Simulation summary

Task: estimate the HSE06 result for In substituting for Al (site 3 of 3) in RuAl6 (space group Cmcm) (1 in 24) (remark: doubtful: it includes the strain energy of another functional's geometry).
Answer: substitutional energy 0.80 eV

Q: What does r²SCAN give for neutral interstitial O (O_i) in Ag5Pb2O6 (silver lead oxide) (space group P-31m, trigonal) (supercell size: 39 atoms)?
A: The D(E) averaged from about 0.4 eV below to about 0.4 eV above E_F is 0.190 states/eV per atom.

Q: What does r²SCAN give for a neutral O interstitial defect (O_i) in ordered PbS0.75Se0.25 (space group Cmmm, orthorhombic) (supercell size: 32 atoms)?
A: The maximum host-atom displacement Δr_max is 0.534 Å.

Q: What does r²SCAN give for a neutral N vacancy (next to 6 V) in Zr4V2C3N3 (space group P3m1) (36-atom cell, from the pure elements)?
A: The defect formation energy is 1.13 eV.

Task: estimate the r²SCAN+D3(BJ) result for a neutral S vacancy (VS) (3-fold site) in Bi2Sb4S2Te7 (space group P3m1, trigonal) (supercell size: 45 atoms).
Answer: calculated E_gap (HOMO-LUMO) 0.000 eV

Measurements on undoped CuInS2 (chalcopyrite, I-42d) find a band gap of 1.5 eV (298 K).
Q: What does HSE06 give for substitutional Ir on the In site (IrIn) in CuAu-ordered copper indium disulfide (space group P-4m2, tetragonal) (1/8 substitution)?
A: The calculated widest gap in the density of states around E_F is 0.444 eV, the calculated E_gap (HOMO-LUMO) is 0.000 eV, the total spin moment per cell is 2 μ_B and the largest atomic spin magnetic moment is 1.129 μ_B.

Q: What does PBEsol give for Ce substituting for La (site 2 of 2) in NaLa2NbO6 (space group R3) (1 in 6)?
A: The calculated widest gap in the density of states around E_F is 3.274 eV and the calculated E_gap (HOMO-LUMO) is 0.158 eV.

Task: estimate the r²SCAN+D3(BJ)-ATM result for substitutional Cu on the Zn site (CuZn) in spinel Sc2ZnO4 (1/4 substitution).
Answer: total spin moment per cell 1 μ_B and largest atomic spin magnetic moment 0.721 μ_B

Q: What does SevenNet-0 (machine-learned potential) give for chromium phosphorus tetrasulfide (space group C2/m, monoclinic) (remark: doubtful: it includes the strain energy of another functional's geometry)?
A: The E_form is -0.43 eV atom⁻¹.

Task: estimate the rev-vdW-DF2 result for a (100) film of PtZn3 (about 8 Å thick, with Pd for the outermost Pt) (remark: doubtful).
Answer: D(E) averaged from about 0.2 eV below to about 0.2 eV above E_F 0.267 states/eV per atom

Task: estimate the r²SCAN result for intermetallic ScPd4Ga2Al (space group R-3m, rhombohedral).
Answer: D(E) averaged from about 0.2 eV below to about 0.2 eV above E_F 0.397 states/eV per atom

Q: What does r²SCAN+SOC give for Mo substituting for Nb (3-fold site) in NbN (space group P-62m) (1 in 18) (remark: doubtful: it includes the strain energy of another functional's geometry)?
A: The substitutional energy is 1.67 eV.

Task: estimate the r²SCAN result for intermetallic TaPd (space group P4/nmm, tetragonal).
Answer: volume 16.5 Å³/atom

Q: What does PBEsol give for intermetallic CoIrPd6Zn8 (space group I4/mmm, tetragonal)?
A: The volume is 13.4 Å³/atom.

Task: estimate the r²SCAN result for the (10-10) surface of HfZr2 (space group P6/mmm) (12.9 Å film).
Answer: mean nearest-neighbor separation 2.934 Å, slab thickness between the outermost nuclei 11.47 Å and closest atom–atom distance 2.837 Å

Q: What does BEEF-vdW give for intermetallic Ca2Pd2Ga (space group C2/c, monoclinic)?
A: The D(E) averaged from about 0.2 eV below to about 0.2 eV above E_F is 0.357 states/eV per atom.